Ba3Nb2VO9 in P6_3mc | r2SCAN | density 6.28 g cm⁻³ | signed distance to the hull of all other phases (positive above) 34 meV/atom | cohesive energy Ec 6.40 eV/atom
GaVI2Cl in Cmcm | HSE06 | calculated smallest valence-to-conduction band separation at the same k-point 2.99 eV
K3Y3AgMg3CdAlSe5S7 in P1 | r²SCAN+rVV10 | G 22 GPa | tensile modulus 57 GPa
ReNi2 in Immm | r2SCAN | G 127 GPa | tensile modulus 333 GPa
Ba3PtZrSe4S2 in Cc, K on the Ba site (K_Ba) | the study of a defect (r²SCAN, along one configuration coordinate) | acceptor-related photoluminescence bandwidth (room temperature) 0.33 eV | Huang-Rhys factor of the defect 16.7
NiAs2O4 in P4_2/mbc, (210) facet | r²SCAN+U+rVV10 | surface energy 0.70 J/m2
YInSe3 in Cmc2_1, start: r²SCAN | GW (G0W0@r²SCAN) | calculated band gap Eg 2.73 eV
Y2Ge3O9 in P6_3/m, carriers: electrons | HSE06 | minimum vertical separation between the two lowest conduction bands near the CBM (HSE06, up to 5 eV) 1.25 eV